Simulation summary

1. splitting of surface-bound Si2H6 into surface-bound SiH3SiH2 and one hydrogen adatom on the Si termination of C54-TiSi2(111) precovered with N(CH3)2 at an areal density of 3.7 nm⁻², 1.36 nm² cell: harmonic transition-state theory on optB88-vdW//rev-vdW-DF2 (remark: the same calculation in rev-vdW-DF2 missed its lab check on clean surfaces' barriers; the layer rearranges into a higher form than its reference, and a lower one may exist; the barrier may be far too high, as the top wasn't joined to the reactant; no saddle, as the path falls straight to the products) log10 of the reverse rate constant in s⁻¹ at 300 °C, per site at unit coverages 1.2, log10 of the reactive sticking coefficient at 300 °C, neglecting site blocking by the layer -10.2
2. the reaction Al(CH3)Br2* → Al(CH3)Br* + Br* on Mo(321): harmonic transition-state theory on RPBE//rev-vdW-DF2 (remark: no saddle, as the path falls straight to the products; a reactant or product has no intact minimum; further bonds break past the saddle) log10 of the reverse rate constant in s⁻¹ at 300 °C, per site at unit coverages 7.6
3. dissociation of adsorbed O2 into 2 O adatoms on Ru(0001) with C2H5 preadsorbed at 2.9 nm⁻², 1.02 nm² cell: harmonic transition-state theory on RPBE//rev-vdW-DF2 (remark: the layer rearranges into a higher form than its reference, and a lower one may exist; the search may have missed a lower arrangement of the layer; no saddle, as the path falls straight to the products) log10 of the reverse rate constant in s⁻¹ at 300 °C, per site at unit coverages -19.6
4. surface reaction PH(ads) → H(ads) + P(ads) on hexagonal MoSi2(10-11) with Si termination: harmonic transition-state theory on optB88-vdW//rev-vdW-DF2 (remark: the same calculation in rev-vdW-DF2 missed its lab check on barriers) log10 of the reverse rate constant in s⁻¹ at 300 °C, per site at unit coverages 6.7
5. elementary step WOCl2* + * → WCl2* + O* on tetragonal WSi2(112) with Si termination: harmonic transition-state theory on RPBE//rev-vdW-DF2 (remark: the surface itself rearranges) log10 of the reverse rate constant in s⁻¹ at 300 °C, per site at unit coverages 0.8
6. reaction of adsorbed TaI with adsorbed H to give adsorbed Ta and adsorbed HI on the Al-terminated (110) surface of Al3Ta: harmonic transition-state theory on RPBE//rev-vdW-DF2 log10 of the reverse rate constant in s⁻¹ at 300 °C, per site at unit coverages 13.0
7. splitting of adsorbed H2 into 2 adsorbed hydrogen atoms on the rhodium (111) surface bearing 1.3 acetylacetonate groups per square nanometer, 1.57 nm² cell, acac: acetylacetonate: harmonic transition-state theory on optB88-vdW//rev-vdW-DF2 (remark: the same calculation in rev-vdW-DF2 missed its lab check on clean surfaces' barriers) log10 of the reverse rate constant in s⁻¹ at 300 °C, per site at unit coverages 9.0, log10 of the reactive sticking coefficient at 300 °C, neglecting site blocking by the layer 0.0
8. CH3C* dissociation into CH3* and C* on the Al-terminated γ-TiAl(110) surface: harmonic transition-state theory on RPBE//rev-vdW-DF2 (remark: a lower minimum than the products' lies just after the saddle) log10 of the reverse rate constant in s⁻¹ at 300 °C, per site at unit coverages 2.9